First-principles data

Crystal  Space group  Case  Method  Remark  Result
(102) L-antimony(III) oxyfluoride surface  -  Sb termination above F, O (out of OF), half a plane of Sb and OF, from the bulk band edges  hybrid DFT (HSE06)  -  IP 5.7 eV
wurtzite BeO  P63mc  vacancy of Be next to a vacancy of O  hybrid DFT (HSE06)  -  (2+/+) double donor level above the valence band 0.69 eV; (2+/+) double donor level below the conduction band 8.89 eV; (+/0) donor level above the valence band 1.33 eV; (+/0) donor level below the conduction band 8.25 eV; (0/−) acceptor level above the valence band 5.53 eV; (0/−) acceptor level below the conduction band 4.05 eV
zinc telluride (ZnTe)  -  H-on-Te substitution (H(Te))  DD-RSH-CAM  -  (+/−) transition level above the valence band 1.68 eV; (+/−) transition level below the conduction band 1.12 eV; (−/2−) double acceptor level above the valence band 2.35 eV; (−/2−) double acceptor level below the conduction band 0.45 eV; (2−/3−) triple acceptor level above the valence band 2.75 eV; (2−/3−) triple acceptor level below the conduction band 0.05 eV
(001) SrCaSn surface  No. 62  Sr termination above Sn, from the bulk band edges  hybrid DFT (HSE06)  -  electron affinity (EA) 2.0 eV
CuScS2  No. 156  P-on-S substitution (P(S)), 1c site (2/3, 1/3, 0.14), most favorable growth conditions for the defect  r²SCAN with HSE06 band edges  -  defect formation energy of the 0 charge state for E_F at the valence band edge 1.52 eV; defect formation energy of the -1 charge state for E_F at the valence band edge 1.61 eV
HgZn2Se3  No. 9  antisite Se on the Hg sublattice (Se(Hg))  r²SCAN+rVV10 with HSE06 band edges  further charges may be stable  ZPL (e⁻ capture at q = +1) 1.04 eV; lattice reorganization energy λ (e⁻ capture, initial q = +1) 0.51 eV; ⟨ħω⟩ (e⁻ capture, initial q = +1) 19 meV; configuration-coordinate crossing-point barrier for electron capture by the +1 charge state 0.14 eV; luminescence band maximum for radiative capture of an electron by the defect with charge +1 0.53 eV; emission FWHM at room temperature for electron capture in charge state +1 0.39 eV
samarium ferroborate (SmFe3(BO3)4)  No. 155  (11-23) facet, O termination above 2 O, O and Sm, from the bulk band edges  r²SCAN+U  4f levels left out  IP 7.1 eV
Sb2F7  P21/m  S on F's site, site 2e at 0.34 0.25 0.62  r²SCAN+rVV10 with HSE06 band edges  further charges may be stable  no. of unpaired e⁻ (charge +3) 0.00; no. of unpaired e⁻ (charge +1) 0.00; no. of unpaired e⁻ (charge 0) 1; no. of unpaired e⁻ (charge -1) 0.00